Simulation summary

Compound & Symmetry & System & Theory & Remark & Result \\
\hline
Nb$_8$Cu & No. 69 & - & r²SCAN & - & volume 17.4 Å³/atom \\
La$_3$Mn$_2$Sb$_3$O$_{14}$ & No. 166 & - & CAM-B3LYP & - & computed widest gap near the Fermi level 5.322 eV; computed gap between filled and empty levels 5.322 eV; largest spin moment on one atom 4.448 μB \\
ordered Mg$_{0.25}$Cd$_{0.625}$Zn$_{0.125}$S & No. 8 & neutral native Mg interstitial, 32-atom cell, from the pure elements & N12 & doubtful: it includes the strain energy of another functional's geometry & formation energy 1.91 eV \\
Ba$_2$ZnAl & No. 160 & - & PET-MAD-S 1.6 (machine-learned potential) & without LO-TO splitting & highest zone-center phonon frequency 205 cm-1 \\
InGa$_4$AlSb$_6$ & No. 8 & - & r²SCAN & - & formation energy -0.22 eV/atom \\
ZrIr$_2$Cu & No. 123 & - & vdW-DF-cx & - & density of states within about 0.4 eV of the Fermi level 0.721 states/eV per atom \\
LiPoSeS & No. 22 & - & HSE & - & computed band gap 0.00 eV \\
Pd$_5$S$_2$(0 0 1) surface & No. 15 & 5.3 Å film & r²SCAN & - & surface energy 0.77 J/m2 \\
BaOsTeO$_6$ & No. 149 & neutral O vacancy, 27-atom cell, from the pure elements & GGA-PBEsol & - & formation energy 3.02 eV \\
Ni$_5$O$_8$ & No. 12 & - & HSE12s & not the ground state & largest spin moment on one atom 1.720 μB \\
ordered Hf$_{0.2}$Ti$_{0.8}$Se$_{1.6}$Te$_{0.4}$ & No. 164 & - & r2SCAN+rVV10 & - & density of states within about 0.4 eV of the Fermi level 0.363 states/eV per atom \\
ZrTa$_2$Ir$_2$Ga$_2$ & No. 166 & - & r2SCAN+SOC & doubtful: it includes the strain energy of another functional's geometry & formation energy -0.64 eV/atom \\
YZr$_5$In$_6$ & No. 71 & - & GGA-PBEsol & - & elastic Debye temperature 292.2 K \\
Cu$_2$CdSnS$_2$Se$_2$ & No. 5 & Se-site As, 1 in 8 & HSE & - & substitution energy 1.58 eV \\
K$_2$FeO$_6$I & No. 225 & neutral He interstitial defect, 40-atom cell & rMS-RPBEl & not the ground state & net spin moment of the cell 20 μB; largest spin moment on one atom 4.046 μB \\
CaMg6Zn6 & P6/mmm & - & HSE & doubtful: it includes the strain energy of another functional's geometry & formation energy -0.11 eV/atom \\
In$_3$GaAl$_2$P$_6$ & No. 6 & neutral antisite Ga on the Al sublattice (site 1 of 2), 24-atom cell & DD-r2SCANH & - & computed widest gap near the Fermi level 2.289 eV; computed gap between filled and empty levels 2.289 eV \\
Hf5Si3 & P63/mcm & Gd substituting for Hf (8-fold site), 1 in 20 & GGA-PBEsol & - & substitution energy 1.22 eV \\
ordered MgS$_{0.2}$Se$_{0.8}$ & No. 71 & - & r2SCAN+D3(BJ) & doubtful & mean electron effective mass 0.31 m_e \\
ordered Ga$_{0.5}$Al$_{0.5}$As$_{0.5}$Sb$_{0.5}$(1 0 0) surface & No. 25 & 10.5 Å film & HISS & - & electron affinity 4.15 eV \\
SrBi$_2$S$_4$ & No. 166 & Bi-site Sb, 1 in 8 & HSE06+D3(BJ) & - & computed widest gap near the Fermi level 1.677 eV; computed gap between filled and empty levels 1.677 eV \\
Ti$_4$Ni$_2$P$_3$ & No. 38 & - & GGA-PBEsol & - & formation energy -1.17 eV/atom \\
Zr$_2$Ta$_3$Ir & No. 194 & neutral antisite Ta on the Ir sublattice, 36-atom cell & HISS & doubtful: the average over energy may be far from the value at the Fermi level itself, and can even change the other way & density of states within about 0.4 eV of the Fermi level 0.442 states/eV per atom \\
NbMo$_3$Se$_6$Te$_2$ & No. 156 & Te-site I (site 1 of 2), 1 in 8 & r2SCAN-L & - & density of states within about 0.4 eV of the Fermi level 0.361 states/eV per atom \\
HfTaNb$_2$C$_4$ & No. 160 & - & SCAN+rVV10 & - & density of states within about 0.4 eV of the Fermi level 0.299 states/eV per atom \\
Sb4Te3 & C2/m & As substituting for Sb (site 4 of 4), 1 in 24 & PET-OMat-S+D3(BJ) (machine-learned potential) & - & substitution energy 0.32 eV \\
Cu2AlBS4 & I-4 & (100) surface, 12.7 Å film & GGA-PBEsol & doubtful: the cells may differ in a second way, such as a distortion that only some of them made, so their differences needn't come from the stated change & surface energy 1.15 J/m2 \\
cubic double perovskite Sr$_2$AlTaO$_6$ & - & Ta-site Sc, 1 in 4 & r2SCAN+D3(BJ) & - & substitution energy 4.13 eV \\
TiMoAlC & P63mc & (11-20) surface, 6.0 Å film & GGA-PBEsol & - & surface energy 2.85 J/m2 \\
CoRuPt₂Ni₆Al₆ & Imm2, #44 & - & MACE-MPA-0 (machine-learned potential) & - & elastic Debye temperature 356.6 K \\
BaPt2Ga2 & I4/mmm & neutral Ga vacancy, 25-atom cell & OFR2 & - & density of states within about 0.4 eV of the Fermi level 0.503 states/eV per atom \\
PdRuF6 & R-3 & Os substituting for Ru, 1 in 4 & r²SCAN & - & lattice constant a 5.047 Å; lattice constant c 14.28 Å; mean distance from the doped site to its 6 nearest neighbours 1.925 Å; change in volume per atom 1.364 % \\